Computed values

Compound, Symmetry, Method, Remark, Highest phonon wavenumber at q = 0 (without LO–TO splitting) [cm-1]
trimanganese tellurate, R-3, r2SCAN+U, without LO-TO splitting, 708